Simulation summary

orthorhombic AlMnSn [Pnma] by PBEsol (remark: without LO-TO splitting) -> highest phonon wavenumber at q = 0 (without LO–TO splitting) 375 cm^-1
monoclinic AlGaSSe₂ [Cc], -4.5% biaxial strain in the (001) plane, other dimensions held by HSE06 -> lowest optical phonon frequency at Γ (imaginary shown as negative) 65.11 cm^-1
ScInS2 [R3m] by PBEsol -> E_f -1.35 eV per atom
Zr2MoSe3Te3 [P3m1] by r²SCAN+rVV10 -> volume 26.2 A^3/atom
triclinic Nb₅S₁₂TaZr₂ [P1] by PBEsol -> volume 20.4 A^3/atom
monoclinic F₂Ge₄KMg₂NaO₁₀ [C2/m] by SevenNet-l3i5 (machine-learned potential) -> volume 14.1 A^3/atom
orthorhombic AsBiFr₄P₄ [Fmm2] by r2SCAN -> volume 41.8 A^3/atom
monoclinic Al₂Se₅ [C2/m] by rVV10 -> E_f -0.57 eV per atom